DFT results

compound, system, functional, remark, "solute binding energy at the most stable site relative to a substitutional site in bulk Mo, negative if bound [eV]"
In impurity at the bcc-Mo Σ13(510)[001] STGB, A = 0.76 nm² per solute, r²SCAN, this method missed its lab check, -1.31